DFT results

[vdW-DF] MgCdSSe (R3m): lowest optical phonon at the zone centre (negative if imaginary) = 50.28 cm⁻¹
[PET-OMAD-S+D3(BJ) (machine-learned potential)] 2H delafossite GaCuO₂: lowest optical phonon at the zone centre (negative if imaginary) = 44.69 cm⁻¹
[PET-OMat-S (machine-learned potential)] NiPtMg₄Li₂ (R-3m, No. 166): lowest optical phonon at the zone centre (negative if imaginary) = 86.82 cm⁻¹
[PBEsol] zinc-blende InAs, -3% (001) biaxial strain: lowest optical phonon at the zone centre (negative if imaginary) = 213.8 cm⁻¹
[PBE] hexagonal close-packed Rh, +2.4% uniaxial deformation along [11-20]: lowest optical phonon at the zone centre (negative if imaginary) = 146.2 cm⁻¹
[PBE] CdMgS2 (P3m1): lowest optical phonon at the zone centre (negative if imaginary) = 64.04 cm⁻¹
[PET-OMAD-S (machine-learned potential)] Mo₂TaB₆ (P6/mmm, No. 191): lowest optical phonon at the zone centre (negative if imaginary) = 89.54 cm⁻¹
[GFN1-xTB (tight binding)] Ga₃AlP₃N (R3m, No. 160): lowest optical phonon at the zone centre (negative if imaginary) = 90.16 cm⁻¹
[r²SCAN] CoCl2, sheet, -1.5% uniaxial strain along a shortest lattice vector: lowest optical phonon at the zone centre (negative if imaginary) = 157.7 cm⁻¹
[MACE-MPA-0+D3(BJ) (machine-learned potential)] TlInP2 (R3m), +2% biaxial strain in the (11-20) plane, other dimensions held: lowest optical phonon at the zone centre (negative if imaginary) = 46.39 cm⁻¹
[PET-OMAD-S (machine-learned potential)] cubic ZrPbO₃ (Pm-3m, No. 221): lowest optical phonon at the zone centre (negative if imaginary) = -140.7 cm⁻¹
[PET-OMat-S (machine-learned potential)] VTiHf₂O₈ (Pm, No. 6): lowest optical phonon at the zone centre (negative if imaginary) = 21.77 cm⁻¹
[PBEsol] Ti₃ZrO₈ (P2, No. 3), at 5 GPa: lowest optical phonon at the zone centre (negative if imaginary) = 111.7 cm⁻¹
[SevenNet-0 (machine-learned potential)] NbAsP (Cm, No. 8): lowest optical phonon at the zone centre (negative if imaginary) = 44.78 cm⁻¹
[PBE+D3(BJ)] In₄SeS₃ (P3m1, No. 156): lowest optical phonon at the zone centre (negative if imaginary) = 20.08 cm⁻¹
[PBE+D3(BJ)] AuLiSe (P6₃/mmc, No. 194) (remark: doubtful: it relaxed to a cell whose proportions differ from the given one's by over 8%): lowest optical phonon at the zone centre (negative if imaginary) = -77.41 cm⁻¹